formula	system	functional	remark	298 K reaction enthalpy [kJ/mol]	Gibbs free energy of reaction at 100 °C and 1 bar [kJ/mol]	Gibbs free energy of reaction at 200 °C and 1 bar [kJ/mol]	Gibbs free energy of reaction at 300 °C and 1 bar [kJ/mol]	Gibbs free energy of reaction at 400 °C and 1 bar [kJ/mol]
gas-phase reaction MoOF4 + B(OH)(OSiH3)2 → MoO(OB(OSiH3)2)F3 + HF	second reactant: a molecular model of boron's hydroxyl; surface modeled: silica	ωB97M-V//ωB97X-D3(BJ)	not checked against measurements; the new group bends back onto the metal, which a surface may not allow	8.0	20.7	25.1	29.4	33.8